First-principles data

- α-cristobalite SiO2(101) with 4.9 single silanols per nm², C atom (in C7H9Ru; bonded to 2 H and 2 C) of the adsorbed product of the step O-H* + Ru(EtCp)(dmpd) → O-Ru(EtCp)* + Hdmpd (dmpd = 2,4-dimethylpentadienyl), coverage 0.61 per nm²: r²SCAN ΔSCF on r²SCAN+rVV10 geometries (remark: its lab check passed, but had no case like this; the product may have lower forms) binding energy Eb of the carbon 1s level with respect to the vacuum level of the surface without adsorbates (calibrated to one measured line) 290.64 eV